| crystal | functional | nearest-neighbour W–W spacing (minimum) [Å] |
|---|---|---|
| the Σ31 (651)[-111] symmetric tilt grain boundary in bcc W | r2SCAN | 2.51 |